BaSrSn3O8 (space group Cm); LAK; energy of mixing ΔE$_{mix}$ (reference states: Ba$_{2}$Sn$_{3}$O$_{8}$ and Sr$_{2}$Sn$_{3}$O$_{8}$, both in space group C2/m): 8.457 meV per atom